First-principles data

compound; system; method; remark; ¹⁷O quadrupole coupling constant (C_Q) [MHz]; electric-field-gradient (EFG) asymmetry η
amorphous InGaZnO4 of low density (5.24 g/cm³); O atom (bonded to 1 Ga and 2 Zn at 1.84 to 2.09 Å), defect-free, quenched sample 1; r2SCAN; "such values missed their lab check; a learned potential made the glass"; 3.87; 0.17